{"formula": "monoclinic C3 Mo2 Sm2 (001) surface", "sg": "C2/m, no. 12", "xc": "DFT (r2SCAN)", "surface energy [J/m2]": 1.49}